Calculated properties

Co$_{2}$Ni$_{3}$Si$_{10}$ [Immm], uniaxial ε_[010] = +2.4%, ε$_{⊥}$ = 0 | PBEsol | mean distance to the nearest neighbour 2.315 Å | shortest distance from Si to its first shell of neighbours 2.301 Å | longest distance from Si to its first shell of neighbours 2.786 Å
ottemannite ditin trisulfide, +3% (010) biaxial strain, out-of-plane dimension fixed | rVV10 | mean distance to the nearest neighbour 2.619 Å | shortest distance from Sn to its first shell of neighbours 2.569 Å | longest distance from Sn to its first shell of neighbours 3.521 Å
TaWC2 [R-3m], -4.5% biaxial strain in the (10-10) plane, other dimensions held | PBE | mean distance to the nearest neighbour 2.127 Å | shortest distance from W to its first shell of neighbours 2.122 Å | longest distance from W to its first shell of neighbours 2.171 Å
elemental selenium (Se) [P3$_{1}$21], strained +2.4% in shear between [0001] and [11$\bar{2}$0] | PBE+D3(BJ) | mean distance to the nearest neighbour 2.443 Å | shortest distance from Se to its first shell of neighbours 2.442 Å | longest distance from Se to its first shell of neighbours 2.446 Å
HT-clinoenstatite magnesium metasilicate, fixed MgGeO$_{3}$ cell | PBE | mean distance to the nearest neighbour 1.748 Å | mean distance from the Si site to its 4 nearest neighbours 1.682 Å
In$_{2}$S$_{2}$Se [Cc], -4.5% (001) biaxial strain, out-of-plane dimension fixed | PBEsol | mean distance to the nearest neighbour 2.485 Å | shortest distance from S to its first shell of neighbours 2.460 Å | longest distance from S to its first shell of neighbours 2.700 Å
W2MoSi6 [Fmmm], +1.6% uniaxial strain along [010], other dimensions held | PBE | mean distance to the nearest neighbour 2.632 Å | shortest distance from Si to its first shell of neighbours 2.631 Å | longest distance from Si to its first shell of neighbours 2.681 Å
Mg3Zn5O8 [Cm], -2.25% biaxial strain in the (100) plane, other dimensions held | PBEsol | mean distance to the nearest neighbour 1.940 Å | shortest distance from Zn to its first shell of neighbours 1.938 Å | longest distance from Zn to its first shell of neighbours 1.960 Å
double perovskite Ba2CoWO6, +1.5% biaxial strain in the (001) plane, other dimensions held | PBEsol | mean distance to the nearest neighbour 2.140 Å | shortest distance from Ba to its first shell of neighbours 2.859 Å | longest distance from Ba to its first shell of neighbours 2.879 Å
δ-tungsten monocarbide, +3% (0001) biaxial strain, out-of-plane dimension fixed | PBE | mean distance to the nearest neighbour 2.248 Å | shortest distance from C to its first shell of neighbours 2.248 Å | longest distance from C to its first shell of neighbours 2.248 Å
HfMoTe$_{4}$, atomically thin sheet, both in-plane lattice constants changed by +0.8% | r2SCAN (remark: doubtful: the cells may differ in a second way, such as a distortion that only some of them made, so their differences needn't come from the stated change) | mean distance to the nearest neighbour 2.792 Å | height between the outermost atoms 3.688 Å | shortest distance from Hf to its first shell of neighbours 2.854 Å | longest distance from Hf to its first shell of neighbours 2.893 Å
PbSrNF [R3m], fixed BaSrNF cell | PBEsol | mean distance to the nearest neighbour 2.478 Å | mean distance from the Pb site to its 3 nearest neighbours 2.523 Å
Sn$_{3}$GeSi$_{8}$ [Cm], uniaxial ε_[010] = +2%, ε$_{⊥}$ = 0 | PBEsol | mean distance to the nearest neighbour 2.434 Å | shortest distance from Sn to its first shell of neighbours 2.556 Å | longest distance from Sn to its first shell of neighbours 2.629 Å
ordered Sn$_{0.5}$Si$_{0.5}$C [P$\bar{6}$m2], fixed GeSiC$_{2}$ cell | rev-vdW-DF2 | mean distance to the nearest neighbour 1.829 Å | mean distance from the Sn site to its 3 nearest neighbours 1.829 Å
RuAs [Pnma], -3% uniaxial strain along [001], other dimensions held | r2SCAN | mean distance to the nearest neighbour 2.448 Å | shortest distance from As to its first shell of neighbours 2.448 Å | longest distance from As to its first shell of neighbours 2.537 Å
Sr$_{2}$RuPbO$_{6}$ [P4/mmm], fixed Ba$_{2}$RuPbO$_{6}$ cell | PBEsol | mean distance to the nearest neighbour 2.184 Å | mean distance from the Sr site to its 12 nearest neighbours 2.960 Å